Simulation summary

We ran r2SCAN+SOC on hole carriers in tetragonal thallium monosulfide (I4/mcm) (remark: The undoped crystal's own electrons and holes change the coefficient by 10 μV/K or more up to 10¹⁸ per cm³ at 600 K and up to 10¹⁹ at 900 K, and the second set's often at heavier doping and lower temperature too. Those values, of which some even have their sign reversed, hang on the gap, and on giving electrons and holes the same relaxation time. r2SCAN usually makes a gap too narrow. HSE06 gives these bands a gap of 1.04 eV) and found that its Seebeck coefficient (1e+18 cm⁻³ doping, 900 K) is -17 μV/K, its Seebeck coefficient (1e+19 cm⁻³ doping, 900 K) is 315 μV/K, its Seebeck coefficient (1e+20 cm⁻³ doping, 900 K) is 179 μV/K and its Seebeck coefficient (1e+21 cm⁻³ doping, 900 K) is 55 μV/K.

When electrons in TlScMo2O8 (P-3m1) is calculated with HSE06+SOC, the Seebeck coefficient (1e+18 cm⁻³ doping, 900 K) is -758 μV/K, the Seebeck coefficient (1e+19 cm⁻³ doping, 900 K) is -559 μV/K, the Seebeck coefficient (1e+20 cm⁻³ doping, 900 K) is -361 μV/K and the Seebeck coefficient (1e+21 cm⁻³ doping, 900 K) is -168 μV/K.

We ran HSE06+SOC on hole carriers in hafnium disulphide (R-3m) and found that its Seebeck coefficient (1e+18 cm⁻³ doping, 900 K) is 722 μV/K, its Seebeck coefficient (1e+19 cm⁻³ doping, 900 K) is 524 μV/K, its Seebeck coefficient (1e+20 cm⁻³ doping, 900 K) is 326 μV/K and its Seebeck coefficient (1e+21 cm⁻³ doping, 900 K) is 140 μV/K.

We ran r2SCAN+SOC on hole carriers in caesium hexafluoroarsenate (R-3) (remark: The holes are so heavy that they may hop rather than move in bands, which the calculation assumes) and found that its Seebeck coefficient (1e+18 cm⁻³ doping, 900 K) is 943 μV/K, its Seebeck coefficient (1e+19 cm⁻³ doping, 900 K) is 745 μV/K, its Seebeck coefficient (1e+20 cm⁻³ doping, 900 K) is 547 μV/K and its Seebeck coefficient (1e+21 cm⁻³ doping, 900 K) is 347 μV/K.